First-principles data

alpha-quartz SiO2 (P3221), As on Si's site next to As on Si's site, charge +1, spin 1/2, about C1 symmetry, nucleus: As with 4 O at 1.68 Å, part of the defect, 3.15 Å from the atom with the most spin / DD-PBE0 on HSE06 geometries (remark: this charge is never the stable one) / ⁷⁵As nuclear quadrupole coupling constant: -37.1 MHz / spin density integrated over the atom's Voronoi cell: -0.001 electrons
zinc-blende GaAs (F-43m), interstitial As, charge 0, spin 1/2, about Cs symmetry, nucleus: As with 4 Ga at 2.42 to 2.46 Å, 4.03 Å from the atom with the most spin, mean of 2 alike / r²SCAN on HSE06 geometries / ⁷⁵As nuclear quadrupole coupling constant: -13.1 MHz / spin density integrated over the atom's Voronoi cell: 0.011 electrons
diamond cubic silicon, substitutional platinum adjacent to substitutional arsenic, charge 0, spin 1/2, about Cs symmetry, nucleus: As with 3 Si at 2.37 to 2.38 Å and 1 Pt at 2.43 Å, part of the defect, 2.43 Å from the atom with the most spin / HSE / ⁷⁵As nuclear quadrupole coupling constant: -111 MHz / EFG asymmetry (Vxx − Vyy)/Vzz: 0.01 / spin density integrated over the atom's Voronoi cell: 0.015 electrons / s-projected spin magnetization within the atom's PAW sphere: -0.002 electrons / p contribution to the site's PAW-sphere spin magnetisation: -0.006 electrons / d-orbital spin population in the atom's PAW sphere: 0.005 electrons